First-principles data

MgHgSe2 (Pmn21) / r²SCAN+rVV10 / stiffness coefficient c11 77.1 GPa / stiffness coefficient c12 32.0 GPa / stiffness coefficient c13 46.9 GPa / stiffness coefficient c22 74.7 GPa / stiffness coefficient c23 44.6 GPa / stiffness coefficient c33 61.5 GPa
BaYCu10 (Pmmm) / r²SCAN / nearest-neighbour spacing d(Cu–Cu) 2.45 Å / shortest Y–Cu distance 2.88 Å / shortest Ba–Cu distance 3.06 Å
C13H14FIN2 (P-1) / HSE / theoretical direct band gap 4.19 eV / theoretical E_gap with SO coupling 4.16 eV / theoretical min. direct gap (incl. SOC) 4.19 eV
La3PtCu (P-1) / r²SCAN / net spin moment μS from a spin-orbit calculation 0.25 μB per formula unit
YScMg3 (P-1) / r²SCAN / Vzz at the Y nucleus -2.54 ×10²¹ V/m² / EFG asymmetry (Y) 0.57 / Vzz at the Sc nucleus -0.51 ×10²¹ V/m² / EFG asymmetry (Sc) 0.68 / magnitude of e²qQ/h at the Sc site 2.73 MHz / Sc NQR frequency ν_NQR (highest line) 0.556 MHz
Sr2ScSbO6 (C2/m) / r²SCAN / magnitude of e²qQ/h at the Sc site 1.98 MHz / Sc NQR frequency ν_NQR (highest line) 0.385 MHz / Vzz at the Sb nucleus 0.57 ×10²¹ V/m² / EFG asymmetry (Sb) 0.59 / magnitude of e²qQ/h at the Sb site 7.50 MHz / Sb NQR frequency ν_NQR (highest line) 2.12 MHz
CsY(SO4)2 (P-3) / r²SCAN / E(VB) − E(VB−1) 0.00 eV
ZnC4N2H4I2 (P21/m) / r²SCAN+rVV10 / shortest C–H distance 1.08 Å / shortest C–N distance 1.34 Å / shortest Zn–N distance 2.07 Å / shortest Zn–I distance 2.52 Å
La3YSn12 (P4/mmm) / r²SCAN / nearest-neighbour spacing d(Sn–Sn) 3.31 Å / shortest Y–Sn distance 3.31 Å / shortest La–Sn distance 3.38 Å
Sc4Te5Se (C2/m) / r²SCAN+rVV10 / Vzz at the Se nucleus -3.46 ×10²¹ V/m² / EFG asymmetry (Se) 0.02
YMgBi2 (P4/nmm) / r²SCAN+rVV10 / number of electrons in occupied 4d states per Y atom 2.2 / Y 4d-band center vs. EF (occupied states) -2.60 eV / number of electrons in occupied 6s states per Bi atom 1.7 / Bi 6s-band center vs. EF (occupied states) -11.49 eV / number of electrons in occupied 6p states per Bi atom 3.8 / Bi 6p-band center vs. EF (occupied states) -3.21 eV
CaAg6Al4 (P-6m2) / r²SCAN / partial DOS of Ca 3d states at EF per eV and Ca atom 0.55 / partial DOS of Ag 4d states at EF per eV and Ag atom 0.066 / partial DOS of Al 3p states at EF per eV and Al atom 0.50
RhPt4Cu5 (P-1) / r²SCAN / volume per atom 13.4 Å^3/atom
Sc2FeSn6 (Cmmm) / r²SCAN / shortest Fe–Sn distance 2.73 Å / nearest-neighbour spacing d(Sn–Sn) 2.93 Å / shortest Sc–Sn distance 3.09 Å
Sm3Co6Sn5 (Immm) / r²SCAN / nearest-neighbour spacing d(Co–Co) 2.53 Å / shortest Co–Sn distance 2.59 Å / shortest Sm–Co distance 3.04 Å
NaLi3Nb4O12 (Im-3) / r²SCAN / enthalpy of formation -2.76 eV atom⁻¹
cubic HgF2 / HSE / theoretical direct band gap 2.90 eV / theoretical E_gap with SO coupling 2.48 eV / theoretical min. direct gap (incl. SOC) 2.48 eV
Ta2NbWCo2 (Fmm2) / r²SCAN / partial DOS of Ta 5d states at EF per eV and Ta atom 0.74 / partial DOS of Nb 4d states at EF per eV and Nb atom 0.72 / partial DOS of W 5d states at EF per eV and W atom 0.72 / partial DOS of Co 3d states at EF per eV and Co atom 0.50
Ra2PtScO6 (Fm-3m) / r²SCAN / magnitude of ms(Pt) with SOC 0.16 Bohr magnetons / net spin moment μS from a spin-orbit calculation 0.53 μB per formula unit
CeNiB4 (I4/mmm) / r²SCAN / enthalpy of formation -0.61 eV atom⁻¹
Ca3Cu7Ga2 (R-3m) / r²SCAN / volume per atom 16.5 Å^3/atom
LaPdIn (P-62m) / r²SCAN / bare conduction-electron plasma energy Ep 3.32 eV / minimum unscreened plasma energy over polarizations 2.79 eV / ħω of the lowest plasmon 11.79 eV / −ε1/ε2 at 633 nm 0.01 / solar absorptance of an opaque sample 44 % / VLT (10 nm film) 28 %
ZrZn11Ga (C2/m) / r²SCAN / Vzz at the Zr nucleus 2.12 ×10²¹ V/m² / EFG asymmetry (Zr) 0.54 / magnitude of e²qQ/h at the Zr site 9.04 MHz / Zr NQR frequency ν_NQR (highest line) 2.58 MHz / Vzz at the Ga nucleus -1.75 ×10²¹ V/m² / EFG asymmetry (Ga) 0.17
YMgPt2Ga2 (P-3m1) / r²SCAN / ε2^inter(0.5 eV) 56 / ε2^inter(0.75 eV) 44 / ε2^inter(1 eV) 21 / ε2^inter(1.25 eV) 11 / ε2^inter(1.5 eV) 10 / ε2^inter(2 eV) 8.0